Calculated properties

DFT (PBEsol) predicts that cubic NiO (110) [Fm-3m] (8.7 Å thick) (remark: doubtful: the cells may be in different spin or electronic states, so their differences needn't come from the stated change) has a magnetic moment of 0.10 Bohr magnetons per atom.

PBE+D3(BJ) gives monoclinic ReMoS4 [C2/m] a formation energy from the elements of -0.71 eV atom⁻¹.

DFT (PBEsol) gives a neutral Sn vacancy (site 1 of 2) in Sn2GeSiO8 [Cmm2] (24-atom cell) a theoretical maximum gap around the Fermi energy of 1.919 eV and a theoretical ε(lowest unoccupied) − ε(highest occupied) of 0.000 eV.

r²SCAN+rVV10 gives Nb substituting for Mo in WMoS2Se2 [P-6m2] (1 in 4) (remark: doubtful: it includes the strain energy of another functional's geometry) a substitutional energy of -0.81 eV.

SevenNet-l3i5 (machine-learned potential) gives Ni3Ir [Pm-3m] a V/N of 11.6 A^3/atom.

GFN1-xTB (tight binding) predicts that B at the Si position (next to 2 Ge and 2 Si) in orthorhombic Si2CGe [Pmm2] (substituted fraction x = 1/16) has a N(E) within ~0.4 eV of EF of 0.173 states/eV per atom.

DFT (PBE) predicts that CsTlPb2Br6 [Pmn21] has an average distance from Tl to its 9 nearest neighbors of 3.728 Å.

DFT (PBE) predicts that a 2D form of orthorhombic ordered W0.5Mo0.5O3 [Pmn21] (2-layer stack) has an electron affinity of 6.96 eV.

SevenNet-0 (machine-learned potential) gives hexagonal CrSi2 (0001) [P6422] (10.6 Å thick) a surface energy γ of 1.52 J m⁻².

DFT-LDA predicts that hexagonal BiMn (11-20) [P63/mmc] (8.4 Å thick) has a workfunction of 4.43 eV.

DFT (PBEsol) predicts that trigonal Bi2LaLi3 [P-3m1] has a formation energy from the elements of -0.77 eV atom⁻¹.

DFT (PBEsol) predicts that cubic Ru3Ta [Pm-3m] has a V/N of 14.3 A^3/atom.